First-principles data

DD-PBE0 on HSE06 geometries run on 4H-silicon carbide in No. 186, Cr dopant on a Si site, 4H polytype, charge +1, spin 1/2, on the hexagonal site of Si, about C1 symmetry, nucleus: C with 1 Cr at 1.89 Å and 3 Si at 1.90 to 1.92 Å, 1.89 Å from the atom with the most spin, mean of 3 alike finished: ¹³C isotropic hyperfine parameter a_iso = -22.9 MHz, dipolar part of the ¹³C hyperfine interaction, (A∥ − A_iso)/2 = 2.04 MHz, Voronoi spin population of the atom = -0.041 electrons
r2SCAN on HSE06 geometries run on carbon in No. 227, interstitial H atom, charge 0, spin 1/2, about D3d symmetry, nucleus: C with 4 C at 1.48 to 1.55 Å, 1.48 Å from the atom with the most spin, mean of 6 alike (remark: in a test radical the isotropic part was over 25% off the all-electron value) finished: ¹³C isotropic hyperfine parameter a_iso = -16.5 MHz, dipolar part of the ¹³C hyperfine interaction, (A∥ − A_iso)/2 = 0.69 MHz
PBEsol on HSE06 geometries run on beta-silicon nitride, C dopant on a N site next to a Ge dopant on a Si site, charge 0, spin 1/2, on the N site with 3 Si at a mean 1.73 Å, about Cs symmetry, nucleus: C with 2 Si at 1.80 Å and 1 Ge at 1.86 Å, part of the defect and with the most spin finished: ¹³C isotropic hyperfine parameter a_iso = 49.4 MHz, dipolar part of the ¹³C hyperfine interaction, (A∥ − A_iso)/2 = 60.5 MHz, Voronoi spin population of the atom = 0.667 electrons